| compound | symmetry | functional | result |
|---|---|---|---|
| Mn2NbV3(PO4)6 | P1 | r2SCAN+U | per-atom electron population of the occupied Mn(3d) states 5.1; occupied Mn 3d band center relative to the valence band maximum -3.38 eV; per-atom electron population of the occupied Nb(4d) states 2.5; occupied Nb 4d band center relative to the valence band maximum -6.68 eV; per-atom electron population of the occupied V(3d) states 3.0; occupied V 3d band center relative to the valence band maximum -2.38 eV |
| SrAgAu2Ga | I-4m2 | r2SCAN meta-GGA | per-atom electron population of the occupied Ag(4d) states 9.8; centroid of the occupied Ag 4d PDOS (E_F = 0) -4.78 eV; per-atom electron population of the occupied Au(5d) states 9.7; centroid of the occupied Au 5d PDOS (E_F = 0) -4.71 eV; per-atom electron population of the occupied Ga(4s) states 1.6; centroid of the occupied Ga 4s PDOS (E_F = 0) -5.95 eV |
| HfMoCo4 | F-43m | r2SCAN meta-GGA | per-atom electron population of the occupied Hf(5d) states 3.2; centroid of the occupied Hf 5d PDOS (E_F = 0) -2.61 eV; per-atom electron population of the occupied Mo(4d) states 5.5; centroid of the occupied Mo 4d PDOS (E_F = 0) -2.05 eV; per-atom electron population of the occupied Co(3d) states 7.7; centroid of the occupied Co 3d PDOS (E_F = 0) -2.69 eV |
| Sr2Zn3Ga4Sn | P-4m2 | r2SCAN meta-GGA | per-atom electron population of the occupied Sn(5s) states 1.3; centroid of the occupied Sn 5s PDOS (E_F = 0) -8.00 eV; per-atom electron population of the occupied Sn(5p) states 2.9; centroid of the occupied Sn 5p PDOS (E_F = 0) -3.80 eV |
| CoIr3 | Pmmm | r2SCAN meta-GGA | per-atom electron population of the occupied Co(3d) states 7.7; centroid of the occupied Co 3d PDOS (E_F = 0) -2.57 eV; per-atom electron population of the occupied Ir(5d) states 7.9; centroid of the occupied Ir 5d PDOS (E_F = 0) -3.87 eV |
| Fe3GaAl2 | Pmmm | r2SCAN meta-GGA | per-atom electron population of the occupied Al(3p) states 2.4; centroid of the occupied Al 3p PDOS (E_F = 0) -4.19 eV |
| NbNiIn | I4mm | r2SCAN meta-GGA | per-atom electron population of the occupied Nb(4d) states 4.3; centroid of the occupied Nb 4d PDOS (E_F = 0) -2.09 eV; per-atom electron population of the occupied Ni(3d) states 8.8; centroid of the occupied Ni 3d PDOS (E_F = 0) -1.98 eV; per-atom electron population of the occupied In(5s) states 1.0; centroid of the occupied In 5s PDOS (E_F = 0) -6.52 eV |
| ZnPtF6 | P-31c | r2SCAN meta-GGA | per-atom electron population of the occupied Zn(3d) states 9.9; occupied Zn 3d band center relative to the valence band maximum -3.77 eV; per-atom electron population of the occupied Pt(5d) states 7.4; occupied Pt 5d band center relative to the valence band maximum -3.10 eV; per-atom electron population of the occupied F(2p) states 5.6; occupied F 2p band center relative to the valence band maximum -3.59 eV |
| Cs2HfCl8 | C2/m | r2SCAN+rVV10 | per-atom electron population of the occupied Cs(5p) states 6.0; occupied Cs 5p band center relative to the valence band maximum -6.05 eV; per-atom electron population of the occupied Hf(5d) states 2.4; per-atom electron population of the occupied Cl(3p) states 5.4; occupied Cl 3p band center relative to the valence band maximum -1.50 eV |
| BiAs | Fm-3m | r2SCAN+rVV10 | per-atom electron population of the occupied As(4p) states 3.7; centroid of the occupied As 4p PDOS (E_F = 0) -2.80 eV |
| Y3Sb2Se | Immm | r2SCAN+rVV10 | per-atom electron population of the occupied Y(4d) states 2.0; per-atom electron population of the occupied Sb(5s) states 1.5; centroid of the occupied Sb 5s PDOS (E_F = 0) -9.91 eV; per-atom electron population of the occupied Sb(5p) states 3.9; centroid of the occupied Sb 5p PDOS (E_F = 0) -2.98 eV; per-atom electron population of the occupied Se(4p) states 4.7 |
| Co3CuGa4 | P4/mmm | r2SCAN meta-GGA | per-atom electron population of the occupied Ga(4p) states 2.4; centroid of the occupied Ga 4p PDOS (E_F = 0) -4.64 eV |